DFT results

Task: estimate the PBEsol result for the (001) facet of Al6Ga2Co in Immm, orthorhombic (12.4-Å-thick slab).
Answer: surface formation energy 1.0 J/m2

Q: What does LDA give for the (11-20) facet of CuAgSr in P-6m2, hexagonal (6.7-Å-thick slab) (remark: doubtful: it includes the strain energy of another functional's geometry)?
A: The surface formation energy is 1.1 J/m2.

Q: What does r²SCAN give for the (100) facet of PdRhLaSbAs in P4/nmm, tetragonal (4.5-Å-thick slab)?
A: The surface formation energy is 0.9 J/m2.

Task: estimate the HSE06 result for the (010) facet of Zr6C2O in Pnnm, orthorhombic (8.5-Å-thick slab) (remark: doubtful: it includes the strain energy of another functional's geometry).
Answer: surface formation energy 2.3 J/m2

Q: What does SCAN+rVV10 give for the (111) facet of CeCs2I6 in Fm-3m, cubic (20.3-Å-thick slab) (remark: doubtful: it includes the strain energy of another functional's geometry)?
A: The surface formation energy is 0.1 J/m2.

Q: What does PBEsol+D3(BJ) give for the (001) facet of AuCsTe in Pmma, orthorhombic (21.8-Å-thick slab) (remark: doubtful: it includes the strain energy of another functional's geometry)?
A: The surface formation energy is 0.3 J/m2.

Q: What does PET-MAD-S 1.6 (machine-learned potential) give for the (101) surface of PtAuSn4 in P4/mmm (15.2 Å film)?
A: The surface formation energy is 0.5 J/m2.

Task: estimate the HSE06 result for the (110) facet of AlAgLa4 in P4/mmm, tetragonal (10.9-Å-thick slab) (remark: doubtful: it includes the strain energy of another functional's geometry).
Answer: surface formation energy 0.7 J/m2

Task: estimate the SevenNet-0 (machine-learned potential) result for the (010) facet of Ti5MgN6 in C2/m, monoclinic (4.5-Å-thick slab).
Answer: surface formation energy 2.9 J/m2

Task: estimate the PET-OMAD-S (machine-learned potential) result for the (101) surface of Zr4AuAg in P4/mmm (12.5 Å film).
Answer: surface formation energy 1.9 J/m2

Task: estimate the HSE06 result for the (110) surface of SnPtGe in F-43m (6.6 Å film) (remark: doubtful: it includes the strain energy of another functional's geometry).
Answer: surface formation energy 0.8 J/m2

Q: What does HSE06 give for the (11-20) facet of CdMgSeTe in R3m, rhombohedral (4.4-Å-thick slab)?
A: The surface formation energy is 0.3 J/m2.